DFT results

When La3Mn2Si2N3 (space group I4/mmm) is calculated with r2SCAN, the electronic DOS at the Fermi energy is 0.18 per eV per atom. When MnFeCoGe (space group F-43m) is calculated with r2SCAN, the electronic DOS at the Fermi energy is 0.86 per eV per atom. We ran r2SCAN on CoNi6Rh (space group P4/mmm) and found that its electronic DOS at the Fermi energy is 0.99 per eV per atom. We ran r2SCAN on Sr2AgGa2 (space group Amm2) and found that its electronic DOS at the Fermi energy is 0.47 per eV per atom. We ran r2SCAN on LaIr3Ga2 (space group P6/mmm) and found that its electronic DOS at the Fermi energy is 0.56 per eV per atom. We ran r²SCAN+rVV10 on K3Ce3MnS8 (space group R-3m) and found that its electronic DOS at the Fermi energy is 0.98 per eV per atom. When Sc10Ga3Ge3 (space group P-62m) is calculated with r2SCAN, the electronic DOS at the Fermi energy is 0.48 per eV per atom. When LaY2Ir9 (space group R-3m) is calculated with r2SCAN, the electronic DOS at the Fermi energy is 0.97 per eV per atom. When VCuAu2 (space group P4/mmm) is calculated with r2SCAN, the electronic DOS at the Fermi energy is 0.36 per eV per atom. We ran r2SCAN on Ba4AuSn (space group C2/c) and found that its electronic DOS at the Fermi energy is 0.69 per eV per atom. We ran r2SCAN on Rh5Cu (space group P4/mmm) and found that its electronic DOS at the Fermi energy is 1.26 per eV per atom. We ran r²SCAN+rVV10 on K2BaInAs2 (space group Pmc21) and found that its electronic DOS at the Fermi energy is 0.22 per eV per atom. We ran r2SCAN on Y2AgIn (space group Fm-3m) and found that its electronic DOS at the Fermi energy is 0.60 per eV per atom. We ran r²SCAN+rVV10 on CaIn3Bi4 (space group C2/m) and found that its electronic DOS at the Fermi energy is 0.44 per eV per atom. We ran r2SCAN on RbFeCrS3 (space group P21/m) and found that its electronic DOS at the Fermi energy is 0.13 per eV per atom. We ran r2SCAN on CaCoC2 (space group Cc) and found that its electronic DOS at the Fermi energy is 0.066 per eV per atom. When AuIn (space group Cmcm) is calculated with r2SCAN, the electronic DOS at the Fermi energy is 0.29 per eV per atom. When Ni6PdCu5 (space group Immm) is calculated with r2SCAN, the electronic DOS at the Fermi energy is 0.98 per eV per atom. When Sr7Al4Si9 (space group Fmm2) is calculated with r2SCAN, the electronic DOS at the Fermi energy is 0.32 per eV per atom. We ran r2SCAN on Ti2MnIr2CuGa2 (space group P-4m2) and found that its electronic DOS at the Fermi energy is 0.29 per eV per atom. When Sr2Zn4Ga3Ge (space group P-4m2) is calculated with r2SCAN, the electronic DOS at the Fermi energy is 0.36 per eV per atom. We ran r2SCAN on Nb4Ir5Ga (space group Pmmm) and found that its electronic DOS at the Fermi energy is 0.67 per eV per atom. We ran r2SCAN on SrPd2Al9 (space group I41/amd) and found that its electronic DOS at the Fermi energy is 0.39 per eV per atom. We ran r2SCAN on Ca3La2Ag4 (space group P-3m1) and found that its electronic DOS at the Fermi energy is 0.73 per eV per atom.